rhombohedral GeSe (germanium monoselenide) in No. 166 by B3PW91 → theoretical band gap 0.67 eV; vs experimental value: GeSe (orthorhombic, Pnma): band gap 1.16 eV
trigonal Cs2LiInCl6 (cesium lithium indium chloride) in No. 164, uniaxially strained by -0.75% along [1-100] by DFT (r2SCAN) → theoretical smallest direct gap 4.236 eV
YAu2Si2 in I4/mmm by DFT (PBEsol) → lowest optical phonon at the zone centre (negative if imaginary) 52.16 cm⁻¹
Ca2C3 in Pnnm by DFT (r2SCAN) → density 2.266 g/cm³, mean distance to the nearest neighbour 1.791 Å, lattice constant a 5.577 Å, lattice constant b 6.937 Å, lattice constant c 4.402 Å, mean distance from Ca to its 5 nearest neighbours 2.546 Å
Zr2N in P-31m by SevenNet-0 (machine-learned potential) → energy of formation -1.25 eV/atom
rhombohedral ZrTe2 (zirconium ditelluride) in No. 166 by vdW-DF3-opt1 (remark: without LO-TO splitting) → top optical phonon 210 cm-1
tetragonal Cs2AgTlCl4F2 in No. 139 by hybrid DFT (HSE06) (remark: doubtful: it includes the strain energy of another functional's geometry) → energy of mixing from Cs2AgTlF6 and Cs2AgTlCl6 in the Fm-3m structure 22.64 meV/atom
tetragonal HfAlC2 (hafnium aluminum carbide) in No. 123, uniaxially strained by +2.4% along [001] by hybrid DFT (HSE06) (remark: without LO-TO splitting) → top optical phonon 608 cm-1